Simulation summary

an Si-site Sb substitution at the coincidence interface joining tetragonal MoSi2(110) to O-terminated α-quartz-type SiO2(0001) (energetically preferred site, 1.59 nm² of interface per solute atom, 9:7 surface cells matched at 19°, mismatch strain of 4.4% and 4% taken up by SiO2) was studied in r2SCAN meta-GGA (remark: an idealized interface, with no sites tried inside the SiO2; the partner has distorted), where its shortest Sb–Mo interatomic distance involving the solute equals 2.68 Å, its shortest Sb–Si interatomic distance involving the solute equals 2.71 Å, its shortest Sb–O interatomic distance involving the solute equals 3.18 Å, its Bader charge of the Sb solute equals -0.22 e and its V_Voronoi of the Sb solute equals 22.2 Å3.